Eu3Sc2Sb3O14 (Cm) | r2SCAN meta-GGA | net moment 0.91 μB/atom
Fe3Ti(PO4)6 (R3) | r²SCAN+U | net moment 0.59 μB/atom
RbTiSnCl6 (C2) | r²SCAN+U+rVV10 | net moment 0.11 μB/atom
Fe3Pt6Cu (P21/m) | r2SCAN meta-GGA | net moment 1.18 μB/atom
LaY3In2 (Pmc21) | r2SCAN meta-GGA | net moment 0.30 μB/atom
SrAlIrO6 (P312) | r2SCAN meta-GGA | net moment 0.00 μB/atom
Ra2FeThO6 (Fm-3m) | r²SCAN+U | net moment 0.40 μB/atom
Sc3Ga (Immm) | r2SCAN meta-GGA | net moment 0.00 μB/atom